Simulation summary

Task: estimate the r²SCAN result for an O atom (bonded to 3 In; 3.27 Å from the defect) at interstitial H (charge +1; as a hydroxyl; nearest metals Zn at 2.5 Å, In at 2.6 Å, In at 2.6 Å, In at 3.0 Å and Zn at 3.2 Å) in amorphous In-Zn oxide (In:Zn = 5:1) (remark: not checked against measurements; a learned potential made the glass; without the cell's charged background, about 0.2 eV higher per unit of positive charge; with the core hole its sign may differ).
Answer: O 1s XPS binding energy shift (initial-state approximation) referenced to the mean of all O sites in the defect-free film -0.39 eV and ΔE$_{B}$(O 1s, initial state) with respect to the same site in the defect-free cell 0.10 eV

Q: What does r²SCAN give for an O atom (bonded to 3 Ga; 3.12 Å from the defect) at an O vacancy holding one H (charge -1; as H on metal; the missing O was bonded to 2 Ga and 1 Zn; nearest metals Zn at 1.7 Å, Ga at 1.9 Å, Zn at 2.5 Å, Zn at 3.0 Å and Ga at 3.1 Å) in amorphous GaZnO_x (Ga/Zn = 1/1) (remark: not checked against measurements; a learned potential made the glass; metals trap two of the electrons; includes a lasting rearrangement of the glass; without the cell's charged background, about 0.2 eV higher per unit of positive charge; with the core hole its sign may differ)?
A: The O 1s XPS binding energy shift (initial-state approximation) referenced to the mean of all O sites in the defect-free film is 0.24 eV and the ΔE$_{B}$(O 1s, initial state) with respect to the same site in the defect-free cell is -0.03 eV.

Q: What does r²SCAN give for an O atom (bonded to 1 In and 2 Zn; to 1 In and 3 Zn without the defect; 1.52 Å from the defect) at interstitial H (charge +1; as a hydroxyl; nearest metals Zn at 2.4 Å, Zn at 2.4 Å, Zn at 2.5 Å, In at 2.7 Å and Zn at 2.8 Å) in amorphous 1:1:2 indium-gallium-zinc oxide (remark: not checked against measurements; a learned potential made the glass; includes a lasting rearrangement of the glass; without the cell's charged background, about 0.2 eV higher per unit of positive charge; with the core hole its sign may differ)?
A: The O 1s XPS binding energy shift (initial-state approximation) referenced to the mean of all O sites in the defect-free film is -0.20 eV and the ΔE$_{B}$(O 1s, initial state) with respect to the same site in the defect-free cell is -0.20 eV.

Q: What does r²SCAN give for an O atom (bonded to 1 Ga and 2 Zn; 3.97 Å from the defect) at interstitial H (charge +1; as a hydroxyl; nearest metals Ga at 2.3 Å, Ga at 2.4 Å, Ga at 2.6 Å, Zn at 2.6 Å and Zn at 3.0 Å) in amorphous GaZnO_x (Ga/Zn = 2/1) (remark: not checked against measurements; a learned potential made the glass; without the cell's charged background, about 0.2 eV higher per unit of positive charge; with the core hole its sign may differ)?
A: The O 1s XPS binding energy shift (initial-state approximation) referenced to the mean of all O sites in the defect-free film is -0.51 eV and the ΔE$_{B}$(O 1s, initial state) with respect to the same site in the defect-free cell is -0.08 eV.

Q: What does r²SCAN give for an O atom (bonded to 2 In and 1 Zn; 3.96 Å from the defect) at interstitial H (charge +1; as a hydroxyl; nearest metals Zn at 2.4 Å, Zn at 2.4 Å, Zn at 2.7 Å, In at 2.8 Å and Ga at 2.9 Å) in low-density non-crystalline InGaZnO$_{4}$ (mass density 5.24 g/cm³) (remark: not checked against measurements; a learned potential made the glass; includes a lasting rearrangement of the glass; without the cell's charged background, about 0.2 eV higher per unit of positive charge; with the core hole its sign may differ)?
A: The O 1s XPS binding energy shift (initial-state approximation) referenced to the mean of all O sites in the defect-free film is -0.58 eV and the ΔE$_{B}$(O 1s, initial state) with respect to the same site in the defect-free cell is -0.03 eV.

Q: What does r²SCAN give for an O atom (bonded to 1 Ga and 2 Zn; 2.73 Å from the defect) at an O vacancy holding one H (charge -1; as H on metal; the missing O was bonded to 1 Ga and 3 Zn; nearest metals Zn at 1.8 Å, Zn at 1.9 Å, Ga at 2.3 Å, Zn at 2.4 Å and Zn at 3.3 Å) in amorphous GaZnO_x (Ga/Zn = 1/2) (remark: not checked against measurements; a learned potential made the glass; metals trap two of the electrons, and in HSE06 such forms are almost never as stable as charge +1; includes a lasting rearrangement of the glass; without the cell's charged background, about 0.2 eV higher per unit of positive charge; with the core hole its sign may differ)?
A: The O 1s XPS binding energy shift (initial-state approximation) referenced to the mean of all O sites in the defect-free film is -0.03 eV and the ΔE$_{B}$(O 1s, initial state) with respect to the same site in the defect-free cell is 0.08 eV.

Task: estimate the r²SCAN result for an O atom (bonded to 1 In and 2 Ga; 3.57 Å from the defect) at interstitial H (charge -1; as a hydroxyl; nearest metals In at 2.4 Å, Ga at 2.4 Å, Ga at 2.5 Å, Ga at 2.8 Å and Ga at 3.1 Å) in amorphous InGaO_x (In/Ga = 1/1) (remark: not checked against measurements; a learned potential made the glass; it may ionize in a larger cell; metals trap two of the electrons, and in HSE06 such forms are almost never as stable as charge +1; without the cell's charged background, about 0.2 eV higher per unit of positive charge; with the core hole its sign may differ).
Answer: O 1s XPS binding energy shift (initial-state approximation) referenced to the mean of all O sites in the defect-free film 0.07 eV and ΔE$_{B}$(O 1s, initial state) with respect to the same site in the defect-free cell -0.42 eV

Q: What does r²SCAN give for an O atom (bonded to 2 In and 1 Ga; to 2 In, 1 Ga and 1 Zn without the defect; 3.06 Å from the defect) at interstitial H (charge -1; as a hydroxyl; nearest metals Zn at 2.5 Å, Ga at 2.7 Å, Zn at 2.7 Å, In at 2.9 Å and In at 2.9 Å) in amorphous 2:1:3 indium-gallium-zinc oxide (remark: not checked against measurements; a learned potential made the glass; it may ionize in a larger cell; metals trap two of the electrons, and in HSE06 such forms are almost never as stable as charge +1; includes a lasting rearrangement of the glass; without the cell's charged background, about 0.2 eV higher per unit of positive charge; with the core hole its sign may differ)?
A: The O 1s XPS binding energy shift (initial-state approximation) referenced to the mean of all O sites in the defect-free film is -0.24 eV and the ΔE$_{B}$(O 1s, initial state) with respect to the same site in the defect-free cell is -0.72 eV.

Q: What does r²SCAN give for an O atom (neighbours In at 2.05 Å (which has 6 O), In at 2.10 Å (5 O), In at 2.10 Å (5 O); 2.07 Å from the defect) at an O vacancy (charge +2; the missing O was bonded to 3 In; nearest metals In at 1.8 Å, In at 2.4 Å, In at 2.5 Å, In at 3.2 Å and In at 3.3 Å) in amorphous 10:1:1 indium-gallium-zinc oxide (remark: not checked against measurements; a learned potential made the glass; without the cell's charged background, about 0.2 eV higher per unit of positive charge; with the core hole its sign may differ)?
A: The O 1s XPS binding energy shift (initial-state approximation) referenced to the mean of all O sites in the defect-free film is 0.50 eV and the ΔE$_{B}$(O 1s, initial state) with respect to the same site in the defect-free cell is 0.77 eV.

Task: estimate the r²SCAN result for an O atom (bonded to 1 In and 2 Ga; to 1 In, 2 Ga and 1 Zn without the defect; 2.37 Å from the defect) at an O vacancy (charge +2; the missing O was bonded to 1 In and 2 Ga; nearest metals In at 1.9 Å, Ga at 2.5 Å, Ga at 2.6 Å, Ga at 3.0 Å and Ga at 3.3 Å) in amorphous 2:3:1 indium-gallium-zinc oxide (remark: not checked against measurements; a learned potential made the glass; without the cell's charged background, about 0.2 eV higher per unit of positive charge; with the core hole its sign may differ).
Answer: O 1s XPS binding energy shift (initial-state approximation) referenced to the mean of all O sites in the defect-free film 0.25 eV and ΔE$_{B}$(O 1s, initial state) with respect to the same site in the defect-free cell 0.29 eV

Q: What does r²SCAN give for an O atom (bonded to 3 In and 1 Zn; 2.68 Å from the defect) at interstitial H (charge +1; as a hydroxyl; nearest metals In at 2.6 Å, In at 2.7 Å, In at 3.0 Å, In at 3.1 Å and In at 3.1 Å) in amorphous InZnO_x (In/Zn = 2/1) (remark: not checked against measurements; a learned potential made the glass; includes a lasting rearrangement of the glass; without the cell's charged background, about 0.2 eV higher per unit of positive charge; with the core hole its sign may differ)?
A: The O 1s XPS binding energy shift (initial-state approximation) referenced to the mean of all O sites in the defect-free film is 0.27 eV and the ΔE$_{B}$(O 1s, initial state) with respect to the same site in the defect-free cell is -0.49 eV.

Q: What does r²SCAN give for an O atom (bonded to 3 Ga; 2.46 Å from the defect) at an O vacancy holding one H (charge -1; as H on metal; the missing O was bonded to 1 In and 3 Ga; nearest metals Ga at 1.8 Å, Ga at 2.0 Å, In at 2.5 Å, Ga at 2.5 Å and Ga at 3.1 Å) in amorphous 1:4:1 indium-gallium-zinc oxide (remark: not checked against measurements; a learned potential made the glass; metals trap two of the electrons, and in HSE06 such forms are almost never as stable as charge +1; without the cell's charged background, about 0.2 eV higher per unit of positive charge; with the core hole its sign may differ)?
A: The O 1s XPS binding energy shift (initial-state approximation) referenced to the mean of all O sites in the defect-free film is -0.13 eV and the ΔE$_{B}$(O 1s, initial state) with respect to the same site in the defect-free cell is -0.03 eV.

Q: What does r²SCAN give for an O atom (bonded to 2 In and 2 Zn; 3.13 Å from the defect) at an O vacancy holding two H (charge 0; as two H on metals; the missing O was bonded to 1 In and 3 Zn; nearest metals Zn at 1.9 Å, Zn at 2.0 Å, In at 2.1 Å, Zn at 2.7 Å and Zn at 2.9 Å) in amorphous InZnO_x (In/Zn = 1/2) (remark: not checked against measurements; a learned potential made the glass; with the core hole its sign may differ)?
A: The O 1s XPS binding energy shift (initial-state approximation) referenced to the mean of all O sites in the defect-free film is 0.31 eV and the ΔE$_{B}$(O 1s, initial state) with respect to the same site in the defect-free cell is 0.01 eV.

Q: What does r²SCAN give for an O atom (bonded to 1 In, 2 Ga and 1 Zn; to 1 In, 1 Ga and 1 Zn without the defect; 3.60 Å from the defect) at an O vacancy holding two H (charge +2; as one H on metal and a hydroxyl; the missing O was bonded to 2 Ga and 2 Zn; nearest metals Zn at 1.5 Å, Ga at 1.9 Å, Zn at 2.2 Å, Ga at 2.3 Å and Ga at 3.3 Å) in amorphous 1:3:2 indium-gallium-zinc oxide (remark: not checked against measurements; a learned potential made the glass; without the cell's charged background, about 0.2 eV higher per unit of positive charge; with the core hole its sign may differ)?
A: The O 1s XPS binding energy shift (initial-state approximation) referenced to the mean of all O sites in the defect-free film is 0.24 eV and the ΔE$_{B}$(O 1s, initial state) with respect to the same site in the defect-free cell is 0.36 eV.

Q: What does r²SCAN give for an O atom (bonded to 3 Ga; 2.34 Å from the defect) at an O vacancy holding one H (charge -1; as H on metal; the missing O was bonded to 2 Ga and 2 Zn; nearest metals Zn at 1.6 Å, Ga at 1.8 Å, Ga at 2.1 Å, Zn at 2.2 Å and Ga at 3.2 Å) in amorphous Ga-Zn oxide (Ga:Zn = 5:1) (remark: not checked against measurements; a learned potential made the glass; metals trap two of the electrons; without the cell's charged background, about 0.2 eV higher per unit of positive charge; with the core hole its sign may differ)?
A: The O 1s XPS binding energy shift (initial-state approximation) referenced to the mean of all O sites in the defect-free film is -0.34 eV and the ΔE$_{B}$(O 1s, initial state) with respect to the same site in the defect-free cell is -0.69 eV.

Task: estimate the r²SCAN result for an O atom (bonded to 2 In and 2 Ga; 3.15 Å from the defect) at interstitial H (charge -1; as a hydroxyl; nearest metals In at 2.5 Å, Ga at 2.6 Å, Ga at 2.6 Å, In at 3.0 Å and Ga at 3.2 Å) in amorphous InGaO_x (In/Ga = 1/5) (remark: not checked against measurements; a learned potential made the glass; metals trap two of the electrons, and in HSE06 such forms are almost never as stable as charge +1; without the cell's charged background, about 0.2 eV higher per unit of positive charge; with the core hole its sign may differ).
Answer: O 1s XPS binding energy shift (initial-state approximation) referenced to the mean of all O sites in the defect-free film 0.66 eV and ΔE$_{B}$(O 1s, initial state) with respect to the same site in the defect-free cell 0.17 eV